Compound & Space group & Case & Theory & Result \\
\hline
Fe5Ir3 & P4/mmm & - & GGA-PBEsol & lowest principal resistivity ρ_min at 300 K (phonon scattering only) 21.81 uOhm cm; average phonon-limited current spin polarization 54 %; abs(mean current spin polarization), e–ph scattering only 54 %; phonon-limited current spin polarization P, maximized over direction 56 % \\
BaZnOTe & P63mc & - & HSE & calculated Eg 3.0 eV \\
InGeTe3 & R-3 & - & GGA-PBEsol & electronic dielectric constant 16.29; min ω_opt(Γ) 27 cm^-1; ω_max(Γ) with LO–TO splitting 274 cm^-1; static birefringence 1.495; frequency of the softest polar mode 55 cm^-1 \\
PtSbSe & P213 & - & r²SCAN & magnetic moment per atom 0.0 μB per atom \\
Y3SiN2 & P63/mmc & - & r²SCAN & atomic volume 18 Å3/atom \\
3R-NbS2 & - & - & r²SCAN+rVV10 & atomic volume 20 Å3/atom \\
Mg2CdS3 & Cmc21 & - & r²SCAN & atomic volume 24 Å3/atom \\
Ta4CN & C2/m & - & r²SCAN & magnetic moment per atom 0.0 μB per atom \\
K2Ga4O7 & P-31m & - & PBE0 & atomic volume 12 Å3/atom \\
SrMg3SnN4 & Cm & - & DD-RSH-CAM with spin-orbit coupling & calculated energy by which the lowest direct gap exceeds the band gap with the DD-RSH-CAM functional 0.01 eV \\
V6O13 & C2/m & - & r²SCAN+U & bulk modulus K 177 GPa \\
ZrMo2B2 & P4/mbm & spin-orbit: if heavy & r²SCAN & logarithmic average phonon frequency ω_log 26.1 meV; λep⟨(ħω)²⟩ in r²SCAN, including any correction for spin–orbit coupling 316 meV² \\